## diamond-cubic germanium in Fd-3m, cubic, Tc_Ge center, net spin moment: 1 μB for charge 0, 0 μB for charge -1
HISS results
mass-weighted displacement ΔQ between the charge states (0/-1): 0.99 amu^½ Å
largest displacement of an atom between the charge states (0/-1): 0.04 Å

## beta-gallium oxide in C2/m, monoclinic, S_O center, on O bonded to 3 Ga at 1.91 Å on average, magnetization 0 μB per cell at charge +4 and 1 μB per cell at charge +3, not the lowest-energy form at charge +4
HSE06 results
remark: it has rearranged away from the named sites; the same atoms are lower as another defect; one charge is never the lowest (negative U)
mass-weighted displacement ΔQ between the charge states (+4/+3): 6.22 amu^½ Å
largest displacement of an atom between the charge states (+4/+3): 0.61 Å

## 3C-silicon carbide in F-43m, cubic, B_Si center, net spin moment: 1 μB for charge 0, 0 μB for charge -1
HSE06 results
mass-weighted displacement ΔQ between the charge states (0/-1): 1.83 amu^½ Å
largest displacement of an atom between the charge states (0/-1): 0.36 Å

## cubic BAs in F-43m, Ni on B's site, net spin 2 μB at charge -1 and 1 μB at charge -2
DD-r2SCAN results
mass-weighted displacement ΔQ between the charge states (-1/-2): 1.78 amu^½ Å
largest displacement of an atom between the charge states (-1/-2): 0.12 Å

## ZnTe in F-43m, Fe on Zn's site, net spin 4 μB at charge 0 and 3 μB at charge -1
r2SCAN results
mass-weighted displacement ΔQ between the charge states (0/-1): 1.83 amu^½ Å
largest displacement of an atom between the charge states (0/-1): 0.05 Å

## α-quartz silica, (V_O–Zr_Si) defect complex, net spin moment: 0 μB for charge 0, 1 μB for charge -1
HISS results
mass-weighted displacement ΔQ between the charge states (0/-1): 2.34 amu^½ Å
largest displacement of an atom between the charge states (0/-1): 0.19 Å

## ordered Hf0.5Zr0.5O2 in Pc, monoclinic, N_O center, at an O site coordinated by 2 Hf and 2 Zr (mean distance 2.19 Å), magnetic moment 0 μB in charge state +5 and 1 μB in charge state +4, metastable configuration in charge state +5
HSE06 results
remark: it has rearranged away from the named sites; one charge is never the lowest (negative U); an unsure charge correction; a lower structure may be missing
mass-weighted displacement ΔQ between the charge states (+5/+4): 3.04 amu^½ Å
largest displacement of an atom between the charge states (+5/+4): 0.19 Å

## wurtzite aluminum nitride, (V_Al–C_N) defect complex, net spin moment: 1 μB for charge +3, 0 μB for charge +2
DD-r2SCAN results
remark: it has rearranged away from the named sites; the same atoms are lower as another defect; an unsure charge correction
mass-weighted displacement ΔQ between the charge states (+3/+2): 2.11 amu^½ Å
largest displacement of an atom between the charge states (+3/+2): 0.29 Å

## rutile GeO2 in P42/mnm, Ag on Ge's site, net spin 1 μB at charge 0 and 2 μB at charge -1
r2SCAN results
mass-weighted displacement ΔQ between the charge states (0/-1): 1.02 amu^½ Å
largest displacement of an atom between the charge states (0/-1): 0.08 Å

## α-alumina, W_Al center, net spin moment: 3 μB for charge 0, 2 μB for charge -1
r2SCAN results
remark: a lower state was found
mass-weighted displacement ΔQ between the charge states (0/-1): 2.58 amu^½ Å
largest displacement of an atom between the charge states (0/-1): 0.17 Å

## zinc-blende GaAs in F-43m, Si on As's site next to a vacancy of As, net spin 1 μB at charge -1 and 0 μB at charge -2, in a metastable form at charge -1
HISS results
remark: one charge is never the lowest (negative U); the pair isn't bound at some charges
mass-weighted displacement ΔQ between the charge states (-1/-2): 9.98 amu^½ Å
largest displacement of an atom between the charge states (-1/-2): 0.77 Å

## m-hafnium oxide, (Cu_i–La_Hf) defect complex, net spin moment: 1 μB for charge +1, 0 μB for charge 0
r2SCAN results
mass-weighted displacement ΔQ between the charge states (+1/0): 6.62 amu^½ Å
largest displacement of an atom between the charge states (+1/0): 0.68 Å